DFT results

an isolated pair of neutral Tc and Tl atoms (lowest electronic state found, spin-unrestricted) was studied in scalar-relativistic r²SCAN, where its expectation value of S² at a separation of 1.5 Å equals 2.10, its expectation value of S² at a separation of 1.6 Å equals 2.06, its expectation value of S² at a separation of 1.8 Å equals 6.14, its expectation value of S² at a separation of 2 Å equals 6.16, its expectation value of S² at a separation of 2.2 Å equals 6.23 and its expectation value of S² at a separation of 2.4 Å equals 6.33.
an isolated Na⁰–Xe⁰ atom pair (for the lowest-energy unrestricted determinant found) was studied in scalar-relativistic r²SCAN (remark: the basis may hold a barely bound electron too tightly), where its expectation value of S² at a separation of 0.35 Å equals 0.75.
Within scalar-relativistic r²SCAN, an isolated V⁰–Ta⁰ atom pair (for the lowest-energy unrestricted determinant found) is found to have an expectation value of S² at a separation of 0.7 Å of 0.00, an expectation value of S² at a separation of 0.8 Å of 0.00, an expectation value of S² at a separation of 0.9 Å of 0.00, an expectation value of S² at a separation of 1 Å of 0.00, an expectation value of S² at a separation of 1.1 Å of 0.00 and an expectation value of S² at a separation of 1.2 Å of 0.00.
an isolated As⁰–Pt⁰ atom pair (for the lowest-energy unrestricted determinant found) was studied in scalar-relativistic r²SCAN, where its expectation value of S² at a separation of 1.4 Å equals 0.76, its expectation value of S² at a separation of 1.5 Å equals 0.76, its expectation value of S² at a separation of 1.6 Å equals 0.76, its expectation value of S² at a separation of 1.8 Å equals 0.76 and its expectation value of S² at a separation of 2 Å equals 0.76.
an isolated V⁰–Zn⁰ atom pair (for the lowest-energy unrestricted determinant found) was studied in scalar-relativistic r²SCAN, where its expectation value of S² at a separation of 2 Å equals 8.76, its expectation value of S² at a separation of 2.2 Å equals 8.76 and its expectation value of S² at a separation of 2.4 Å equals 8.76.
Within scalar-relativistic r²SCAN, an isolated Li⁰–Bi⁰ atom pair (for the lowest-energy unrestricted determinant found) is found to have an expectation value of S² at a separation of 1.5 Å of 0.00, an expectation value of S² at a separation of 1.6 Å of 2.01, an expectation value of S² at a separation of 1.8 Å of 2.01, an expectation value of S² at a separation of 2 Å of 2.01, an expectation value of S² at a separation of 2.2 Å of 2.01 and an expectation value of S² at a separation of 2.4 Å of 2.01.
Within scalar-relativistic r²SCAN, an isolated Zr⁰–Cd⁰ atom pair (for the lowest-energy unrestricted determinant found) is found to have an expectation value of S² at a separation of 1.3 Å of 6.03, an expectation value of S² at a separation of 1.4 Å of 6.03, an expectation value of S² at a separation of 1.5 Å of 6.03, an expectation value of S² at a separation of 1.6 Å of 6.01, an expectation value of S² at a separation of 1.8 Å of 6.01 and an expectation value of S² at a separation of 2 Å of 6.01.
an isolated Mn⁰–In⁰ atom pair (for the lowest-energy unrestricted determinant found) was studied in scalar-relativistic r²SCAN, where its expectation value of S² at a separation of 2.2 Å equals 7.02, its expectation value of S² at a separation of 2.4 Å equals 6.71 and its expectation value of S² at a separation of 2.6 Å equals 6.82.
Within scalar-relativistic r²SCAN, an isolated As⁰–Rb⁰ atom pair (for the lowest-energy unrestricted determinant found) is found to have an expectation value of S² at a separation of 0.7 Å of 0.00, an expectation value of S² at a separation of 0.8 Å of 0.00, an expectation value of S² at a separation of 0.9 Å of 0.00, an expectation value of S² at a separation of 1 Å of 0.00, an expectation value of S² at a separation of 1.1 Å of 0.00 and an expectation value of S² at a separation of 1.2 Å of 0.00.
Within scalar-relativistic r²SCAN, an isolated B⁰–Ag⁰ atom pair (for the lowest-energy unrestricted determinant found) is found to have an expectation value of S² at a separation of 0.4 Å of 2.04, an expectation value of S² at a separation of 0.45 Å of 2.04, an expectation value of S² at a separation of 0.5 Å of 2.04, an expectation value of S² at a separation of 0.6 Å of 2.01, an expectation value of S² at a separation of 0.7 Å of 0.00 and an expectation value of S² at a separation of 0.8 Å of 0.00.
an isolated Al⁰–Hf⁰ atom pair (for the lowest-energy unrestricted determinant found) was studied in scalar-relativistic r²SCAN, where its expectation value of S² at a separation of 0.25 Å equals 3.78, its expectation value of S² at a separation of 0.3 Å equals 0.77, its expectation value of S² at a separation of 0.35 Å equals 3.75, its expectation value of S² at a separation of 0.4 Å equals 3.76, its expectation value of S² at a separation of 0.45 Å equals 3.76 and its expectation value of S² at a separation of 0.5 Å equals 3.76.
Within scalar-relativistic r²SCAN, an isolated K⁰–Y⁰ atom pair (for the lowest-energy unrestricted determinant found) is found to have an expectation value of S² at a separation of 2 Å of 2.03, an expectation value of S² at a separation of 2.2 Å of 2.04, an expectation value of S² at a separation of 2.4 Å of 2.07, an expectation value of S² at a separation of 2.6 Å of 2.11, an expectation value of S² at a separation of 2.8 Å of 2.15 and an expectation value of S² at a separation of 3 Å of 2.18.
Within scalar-relativistic r²SCAN, an isolated N⁰–Mn⁰ atom pair (for the lowest-energy unrestricted determinant found) is found to have an expectation value of S² at a separation of 0.4 Å of 0.00, an expectation value of S² at a separation of 0.45 Å of 0.00, an expectation value of S² at a separation of 0.5 Å of 2.00, an expectation value of S² at a separation of 0.6 Å of 2.00, an expectation value of S² at a separation of 0.7 Å of 2.00 and an expectation value of S² at a separation of 0.8 Å of 2.00.
an isolated pair of neutral Li and Si atoms (lowest electronic state found, spin-unrestricted) was studied in scalar-relativistic r²SCAN, where its expectation value of S² at a separation of 0.6 Å equals 0.78, its expectation value of S² at a separation of 0.7 Å equals 0.78, its expectation value of S² at a separation of 0.8 Å equals 0.78, its expectation value of S² at a separation of 0.9 Å equals 0.78, its expectation value of S² at a separation of 1 Å equals 0.78 and its expectation value of S² at a separation of 1.1 Å equals 0.78.
Within scalar-relativistic r²SCAN, an isolated pair of neutral Mg atoms (lowest electronic state found, spin-unrestricted) is found to have an expectation value of S² at a separation of 0.35 Å of 0.00, an expectation value of S² at a separation of 0.4 Å of 0.00, an expectation value of S² at a separation of 0.45 Å of 0.00, an expectation value of S² at a separation of 0.5 Å of 0.00, an expectation value of S² at a separation of 0.6 Å of 2.04 and an expectation value of S² at a separation of 0.7 Å of 2.01.
an isolated pair of neutral V and Lu atoms (lowest electronic state found, spin-unrestricted) was studied in scalar-relativistic r²SCAN, where its expectation value of S² at a separation of 0.3 Å equals 0.00, its expectation value of S² at a separation of 0.35 Å equals 0.00, its expectation value of S² at a separation of 0.4 Å equals 0.00, its expectation value of S² at a separation of 0.45 Å equals 0.00, its expectation value of S² at a separation of 0.5 Å equals 0.00 and its expectation value of S² at a separation of 0.6 Å equals 0.00.
an isolated Cr⁰–Sb⁰ atom pair (for the lowest-energy unrestricted determinant found) was studied in scalar-relativistic r²SCAN, where its expectation value of S² at a separation of 0.3 Å equals 1.76, its expectation value of S² at a separation of 0.35 Å equals 0.75, its expectation value of S² at a separation of 0.4 Å equals 0.76, its expectation value of S² at a separation of 0.45 Å equals 3.77, its expectation value of S² at a separation of 0.5 Å equals 0.76 and its expectation value of S² at a separation of 0.6 Å equals 0.76.
an isolated pair of neutral Cu and As atoms (lowest electronic state found, spin-unrestricted) was studied in scalar-relativistic r²SCAN, where its expectation value of S² at a separation of 0.6 Å equals 0.00, its expectation value of S² at a separation of 0.7 Å equals 0.00, its expectation value of S² at a separation of 0.8 Å equals 0.00, its expectation value of S² at a separation of 0.9 Å equals 0.00, its expectation value of S² at a separation of 1 Å equals 2.01 and its expectation value of S² at a separation of 1.1 Å equals 2.01.
an isolated Li⁰–N⁰ atom pair (for the lowest-energy unrestricted determinant found) was studied in scalar-relativistic r²SCAN, where its expectation value of S² at a separation of 0.05 Å equals 0.00, its expectation value of S² at a separation of 0.07 Å equals 0.00, its expectation value of S² at a separation of 0.1 Å equals 0.00, its expectation value of S² at a separation of 0.125 Å equals 0.00, its expectation value of S² at a separation of 0.15 Å equals 0.00 and its expectation value of S² at a separation of 0.2 Å equals 0.00.
Within scalar-relativistic r²SCAN, an isolated Fe⁰–W⁰ atom pair (for the lowest-energy unrestricted determinant found) is found to have an expectation value of S² at a separation of 0.7 Å of 2.37, an expectation value of S² at a separation of 0.8 Å of 2.13, an expectation value of S² at a separation of 0.9 Å of 2.14, an expectation value of S² at a separation of 1 Å of 2.15, an expectation value of S² at a separation of 1.1 Å of 2.07 and an expectation value of S² at a separation of 1.2 Å of 2.01.
Within scalar-relativistic r²SCAN, an isolated Zr⁰–Ta⁰ atom pair (for the lowest-energy unrestricted determinant found) is found to have an expectation value of S² at a separation of 0.35 Å of 3.78, an expectation value of S² at a separation of 0.4 Å of 0.76, an expectation value of S² at a separation of 0.45 Å of 0.75, an expectation value of S² at a separation of 0.5 Å of 0.76, an expectation value of S² at a separation of 0.6 Å of 0.76 and an expectation value of S² at a separation of 0.7 Å of 0.75.
an isolated Ne⁰–Ir⁰ atom pair (for the lowest-energy unrestricted determinant found) was studied in scalar-relativistic r²SCAN, where its expectation value of S² at a separation of 0.6 Å equals 0.77, its expectation value of S² at a separation of 0.7 Å equals 0.77, its expectation value of S² at a separation of 0.8 Å equals 0.93, its expectation value of S² at a separation of 0.9 Å equals 1.05, its expectation value of S² at a separation of 1 Å equals 0.79 and its expectation value of S² at a separation of 1.1 Å equals 0.76.
Within scalar-relativistic r²SCAN, an isolated O⁰–Ga⁰ atom pair (for the lowest-energy unrestricted determinant found) is found to have an expectation value of S² at a separation of 0.4 Å of 0.75, an expectation value of S² at a separation of 0.45 Å of 0.75, an expectation value of S² at a separation of 0.5 Å of 0.75, an expectation value of S² at a separation of 0.6 Å of 0.75, an expectation value of S² at a separation of 0.7 Å of 0.75 and an expectation value of S² at a separation of 0.8 Å of 0.75.
an isolated Ru⁰–Rh⁰ atom pair (for the lowest-energy unrestricted determinant found) was studied in scalar-relativistic r²SCAN, where its expectation value of S² at a separation of 0.7 Å equals 4.03, its expectation value of S² at a separation of 0.8 Å equals 3.80, its expectation value of S² at a separation of 0.9 Å equals 3.80, its expectation value of S² at a separation of 1 Å equals 1.11, its expectation value of S² at a separation of 1.1 Å equals 0.76 and its expectation value of S² at a separation of 1.2 Å equals 0.76.